First-principles data

formula, symmetry, observed, functional, B_0 [GPa]
In3AlGa2N6, P31m, -, PET-OMat-S (machine-learned potential), 139
Sc3Al2N5, C2/m, -, PET-MAD-S 1.6 (machine-learned potential), 212
Hf4Ta2In5, C2/c, -, SevenNet-0 (machine-learned potential), 116
Al2PSb, Cm, -, PBE, 63
HfTa3C4, P-43m, -, PBEsol, 221
Sc2InCu3O6, C2/m, -, MACE-MPA-0+D3(BJ) (machine-learned potential), 135
Ta3CoW2Mo3, R3, -, EAM (force field), 219
In6Ga6P9SbAs2, Pm, -, PET-OMat-S (machine-learned potential), 60
Hf3ZrO8, P1, -, SevenNet-0 (machine-learned potential), 167
Fe5Co4Pt, P4/mmm, -, PET-OMat-S (machine-learned potential), 181
Ga4AlSb5, Imm2, -, PBEsol, 52
WMoSi4, C2/m, -, SevenNet-0 (machine-learned potential), 213
TiCrO4, Cmmm, -, SevenNet-0 (machine-learned potential), 179
TaNbC2, P-6m2, -, MACE-MPA-0 (machine-learned potential), 335
SrCa7, P-6m2, -, PET-OMAD-S (machine-learned potential), 17
MgZnO2, P-4m2, -, MACE-MPA-0 (machine-learned potential), 120
K2Y2SO3, Pm, -, PBEsol, 64
CuAu-ordered Ga2AsP, -, -, PBE+D3, 70
BaCaMoWO8, I-4, -, PET-OMat-S (machine-learned potential), 61
MgZn3Se4, P-43m, -, PBEsol, 61
SnSi2CGe2, P3m1, -, PET-MAD-S 1.6 (machine-learned potential), 86
BaSrTi2O6, Fm-3m, -, PBEsol, 183
TaNbN2, P-6m2, -, PET-OMAD-S (machine-learned potential), 305
zinc blende AlP, -, bulk modulus 95 GPa, PBEsol, 87